BiKS2 (R-3m, no. 166) was studied in r²SCAN+rVV10, where its calculated density equals 4.84 g/cm3, its formation energy with respect to competing phases equals -74 meV/atom and its cohesive energy Ec equals 3.36 eV per atom.